Simulation summary

| Formula | Symmetry | System | Method | Remark | Result |
|---|---|---|---|---|---|
| Hg3Zn3Se3STe2 | Cm | - | PET-OMat-S (machine-learned potential) | - | bulk modulus 44 GPa |
| BiAsSe3 | - | neutral selenium-site vacancy (next to 3 As) in a sheet, 45-atom cell | r²SCAN | - | work function Φ 4.52 eV |
| VFe2Pt2 | C2/m | - | r²SCAN | doubtful: it includes the strain energy of another functional's geometry | enthalpy of formation -0.35 eV atom⁻¹ |
| CoRu3Ag6Cu6 | Pm | - | HSE | doubtful: it includes the strain energy of another functional's geometry | alloy formation enthalpy from the R-3m parent compounds Co2Ag3Cu3 and Ru2Ag3Cu3 -42.34 meV atom⁻¹ |
| Y3Te2Se | I4/mmm | (110) surface, 5.9 Å film | HSE | - | density of electronic states g(E) within roughly 0.2 eV on either side of the Fermi level 0.330 states/eV per atom |
| ordered Si0.5Ge0.3Sn0.2 | Imm2 | neutral silicon on the germanium site (site 3 of 3), 30-atom cell | r²SCAN | - | mean radial shift ⟨Δr⟩ of the defect's first neighbours (negative if inward) -0.037 Å; largest atomic shift in the host crystal 0.039 Å |
| A15 Nb3Sn | Pm-3n | Pt substituting for Nb, 1 in 24 | GGA-PBEsol | - | substitution energy E_sub -1.15 eV |
| Mg3ZnAl | C2/m | - | PET-OMat-S (machine-learned potential) | - | volume per atom 20.3 Å^3/atom |
| ScPdAuAg | I-4m2 | - | r2SCAN+D3(BJ) | - | enthalpy of formation -0.65 eV atom⁻¹ |
| Cd2HgS2Se | Cmc21 | (100) surface, 12.6 Å film | HSE | - | EA 4.34 eV |
| TiFe6Sn6 | P6/mmm | antimony at the tin position (site 1 of 3), 1 in 18 | GGA-PBEsol | not the ground state | substitution energy E_sub 0.08 eV |
| Ta5W4Ru | P4/mmm | - | r²SCAN | - | volume per atom 16.6 Å^3/atom |
| Ti5Si | Cmmm | (100) surface, 7.8 Å film | r²SCAN | - | density of electronic states g(E) within roughly 0.2 eV on either side of the Fermi level 1.192 states/eV per atom |
| Mn2CoAl | P4mm | (110) surface, 6.0 Å film | r²SCAN | - | density of electronic states g(E) within roughly 0.2 eV on either side of the Fermi level 0.477 states/eV per atom; spin polarization ratio near the Fermi energy -7.28 %; largest local magnetic moment (spin contribution) 4.012 μB |
| Ca2Pt3AuGe4 | P-4m2 | neutral interstitial boron, 30-atom cell, from the pure elements | GGA-PBEsol | - | energy of formation 2.05 eV |
| Bi3SbGa2Te9 | Cm | sheet, 2 layers | optB88-vdW | doubtful | valence band maximum below the vacuum level 5.07 eV |
| K2LaO6I | Fm-3m | neutral I vacancy, 40-atom cell, from the pure elements | GGA-PBEsol | - | energy of formation 12.40 eV |
| AcGaF6 | R-3m | (11-20) surface, 3.6 Å film | HISS | - | valence band maximum below the vacuum level 11.26 eV |
| huanzalaite (MgWO4) | - | germanium at the tungsten position, 1 in 8 | mBEEF | - | total spin moment per cell 2 μB; largest local magnetic moment (spin contribution) 0.728 μB |
| Ba2ZnAl | R3m | - | GGA-PBEsol | - | bulk modulus 13 GPa |
| ordered W0.5Mo0.5Ge0.25Si1.75 | Cm | neutral tungsten-site vacancy (next to 2 Ge and 8 Si), 36-atom cell, from the pure elements | DFT-LDA | doubtful: it includes the strain energy of another functional's geometry | energy of formation 3.00 eV |
| InB4N4P | R3m | - | HSE | - | density of electronic states g(E) within roughly 0.4 eV on either side of the Fermi level 0.109 states/eV per atom |
| AgIn2PSe2 | I-4m2 | - | HSE | - | theoretical width of the largest electronic gap close to EF 0.852 eV; theoretical HOMO-LUMO gap 0.852 eV |
| Hf4TaSe10 | C2/m | neutral interstitial copper, 30-atom cell | optB86b-vdW | doubtful: the cells may differ in a second way, such as a distortion that only some of them made, so their differences needn't come from the stated change | density of electronic states g(E) within roughly 0.4 eV on either side of the Fermi level 0.259 states/eV per atom |